Calculated properties

[r²SCAN+U] La1 Ni1 O4 (P-1) (remark: without LO-TO splitting): highest zone-center phonon frequency = 877 cm⁻¹
[DFT (r2SCAN)] orthorhombic Bi2SiO5 (Cmc21) (remark: signs depend on the cell's orientation): ions' part of the Pockels coefficient (r23) = 8.08 pm/V, ions' part of the Pockels coefficient (r33) = 7.38 pm/V, ions' part of the Pockels coefficient (r42) = 6.42 pm/V, ions' part of the Pockels coefficient (r13) = 2.09 pm/V, ions' part of the Pockels coefficient (r51) = 0.33 pm/V
[r²SCAN+U] perovskite ErCrO3: rms displacement at 298 K (O, a) = 0.068 Å, rms displacement at 298 K (O, b) = 0.072 Å, rms displacement at 298 K (O, c) = 0.070 Å
[r²SCAN+rVV10 and r²SCAN] Ge1 S2 Sn1 (Pmc21) (remark: signs depend on the cell's orientation): piezoelectric stress coefficient (e15) = -0.06 C/m², piezoelectric stress coefficient (e24) = -0.15 C/m², piezoelectric stress coefficient (e31) = -0.45 C/m², piezoelectric stress coefficient (e32) = -0.39 C/m², piezoelectric stress coefficient (e33) = -1.04 C/m²
[DFT (r2SCAN)] Ba2 Ir1 O3 (Immm): resistivity rise at 300 K = 0.41 % per K, resistivity at 77 K = 1.7 μΩ cm, resistivity of 8nm wire along best of three axes at 300 K = 6.0 μΩ cm, current weighted mean free path at 300 K = 21 nm, Drude lifetime at 300 K = 44 fs, electronic thermal conductivity by Wiedemann Franz at 300 K = 61 W/(m K)
[DFT (r2SCAN)] Th3N4 (R-3m): electron Frohlich coupling = 1.64, electron polaron binding = 109 meV, electron polaron mass = 1.4 m_e, hole Frohlich coupling = 1.88, hole polaron binding = 124 meV, hole polaron mass = 1.8 m_e
[DFT (r2SCAN)] Ca1 Pt1 Sn1 (Pnma): rms displacement along one axis at 0 K (Ca) = 0.052 Å, rms displacement along one axis at 0 K (Pt) = 0.034 Å, rms displacement along one axis at 0 K (Sn) = 0.037 Å
[DFT (r2SCAN)] Cu2 Mn1 S2 Se2 Sn1 (C2), at a temperature of 300 K: lattice thermal conductivity = 4.7 W/(m K), isotopically pure lattice thermal conductivity = 4.7 W/(m K), lattice thermal conductivity in 100 nm grains = 2.1 W/(m K), lattice thermal diffusivity = 2.7 mm²/s, isochoric heat capacity = 1.77 MJ/(m³ K), heat capacity weighted anharmonic linewidth percent of frequency = 3.1
[r²SCAN+U] Mn1 O12 S3 Ti1 (R3c): rms displacement along one axis at 0 K (Mn) = 0.047 Å, rms displacement along one axis at 0 K (Ti) = 0.039 Å, rms displacement along one axis at 0 K (S) = 0.042 Å, rms displacement along one axis at 0 K (O) = 0.065 Å
[r²SCAN+U] MgCo3MnO8 (C2), at 300 K: lattice thermal conductivity (a) = 33 W/(m K), lattice thermal conductivity (b) = 34 W/(m K), lattice thermal conductivity (c) = 19 W/(m K)
[r²SCAN+U] MnO2 (I4/m), at 300 K: median speed (heat carriers along the best direction) = 4.1 km/s, median lifetime (heat carriers along the best direction) = 20 ps
[r²SCAN+rVV10] Ba1 S3 Sn1 (Pnma): isochoric specific heat at 298 K = 0.329 J/(g K)
[HSE06 + spin-orbit coupling] Ruddlesden–Popper Na2La2Ti3O10, holes: Seebeck coefficient at 600 K (doping 1e+18 per cm³) = 823 μV/K, Seebeck coefficient at 600 K (doping 1e+19 per cm³) = 624 μV/K, Seebeck coefficient at 600 K (doping 1e+20 per cm³) = 426 μV/K, Seebeck coefficient at 600 K (doping 1e+21 per cm³) = 231 μV/K
[DFT (r2SCAN)] B36 C1 Mg3 Si9 (R3m): electron Frohlich coupling = 1.05, electron polaron binding = 22 meV, electron polaron mass = 0.49 m_e, hole Frohlich coupling = 1.59, hole polaron binding = 34 meV, hole polaron mass = 1.2 m_e
[DFT (r2SCAN)] Cr4 Ga1 Mn1 S8 (F-43m), at a temperature of 300 K: cubic forces at classical thermal displacements percent of harmonic = 18, four phonon percent of heat carrying phonons scattering = 3, tunnelling percent of conductivity = 2
[DFT (r2SCAN)] O14 Tl3 V5 (P31m): strongest infrared line = 649 cm-1, strongest infrared line's intensity = 8881 km/mol, total infrared intensity = 32636 km/mol, highest polar longitudinal frequency = 1050 cm-1